{"compound": "CdO6Se2Zn", "space_group": "P21/c, #14", "method": "HSE06 hybrid DFT", "remark": "doubtful: it includes the strain energy of another functional's geometry", "E_mix (ref. CdSeO3 and ZnSeO3, both Pnma) [meV per atom]": 2.680}